Crystal; Space group; Case; Functional; Band gap calculated with PBEsol+U+V [eV]
MgO6Os2; P42/mnm, No. 136; element: Os; PBEsol+U+V (U and V by linear response); 1.42